Computed values

Crystal; Symmetry; Case; Method; Result
triclinic TlTeSe2; P-1, no. 2; -; HSE06+D3; "density ρ 7.16 g/cc; energy above the lowest-energy combination of other phases 63 meV per atom"
rhombohedral Ag3SnTe3; R-3, no. 148; temperature: 300; Boltzmann equation in r2SCAN; r2SCAN average phonon linewidth-to-frequency ratio at 300 K 25.9 %